Simulation summary

formula; space group; system; functional; remark; surface energy γ [J/m2]
Ga3RhY2 (10-10) surface; P6_3/mmc; thickness t = 14.2 Å; PBEsol; -; 1.2
Zn2Ni5As (100) surface; I4/mmm; thickness t = 9.0 Å; HSE06; doubtful: it includes the strain energy of another functional's geometry; 1.6
TiZr2HfN4 (11-20) surface; P-6m2; thickness t = 6.2 Å; HISS; doubtful: it includes the strain energy of another functional's geometry; 2.4
Ca2GeP2 (100) surface; Cmc2_1; thickness t = 3.8 Å; WC; doubtful: it includes the strain energy of another functional's geometry; 0.7
L12 InAg3 (111) surface; -; thickness t = 7.2 Å; PET-MAD-S 1.6 (machine-learned potential); -; 0.7
D0a Cu3Ti (100) surface; -; thickness t = 8.5 Å; rev-vdW-DF2; doubtful: it includes the strain energy of another functional's geometry; 1.9
CrNaK2F6 (110) surface; Fm-3m; thickness t = 11.7 Å; HSE06; -; 0.5
PtCaP (110) surface; P2_13; thickness t = 8.7 Å; HSE06; doubtful: it includes the strain energy of another functional's geometry; 0.9
Zn3S2Te; Imm2; (010) surface, 11.9 Å film; SevenNet-0 (machine-learned potential); -; 0.4
Au3PdHf2 (110) surface; P4mm; thickness t = 4.9 Å; r²SCAN+rVV10+SOC; doubtful: it includes the strain energy of another functional's geometry; 1.7
orthorhombic Pt3Si (100) surface; -; thickness t = 13.8 Å; HSE06; doubtful: it includes the strain energy of another functional's geometry; 1.8
Au3Yb (001) surface; Pmmn; thickness t = 15.6 Å; PBEsol; -; 1.1
D011 nickel trialuminide (001) surface; -; thickness t = 9.6 Å; PBEsol; -; 1.5
Au4HfSc (010) surface; C2/m; thickness t = 8.8 Å; vdW-DF3-opt2; doubtful: it includes the strain energy of another functional's geometry; 2.0
AgSnBi; R-3m; (11-20) surface, 4.5 Å film; HSE06; doubtful: it includes the strain energy of another functional's geometry; 0.5
Sn2Ni4YLa (11-20) surface; P-6m2; thickness t = 10.9 Å; vdW-DF2; doubtful: it includes the strain energy of another functional's geometry; 0.9